DFT results

Ge1 O6 Se2 (space group No. 14), +1% biaxial strain in the (100) plane
functional: DFT (r2SCAN)
static permittivity: 7

Al4 As5 Sc1 (space group No. 82)
functional: DFT (PBEsol)
static permittivity: 12

Cl2 Hg1 O2 Sn1 Sr1 (space group No. 8)
functional: DFT (PBEsol)
static permittivity: 15

thortveitite (Sc2Si2O7) (space group C2/m), +2.4% biaxial strain in the (001) plane, other dimensions held
functional: DFT (PBEsol)
static permittivity: 12